compound  case  theory  remark  in-plane component of the 2D polarization [pC/m]  out-of-plane electrostatic potential difference Δφ, vacuum above minus below [V]  effective charge per metal atom averaged over the polar displacement [e]
an NbOI2-type monolayer of NbOClBr (Cl above, Br below)  relaxed from a polar start  HSE06 on r²SCAN+rVV10 geometries  not checked against measurements  133  -0.453  9.6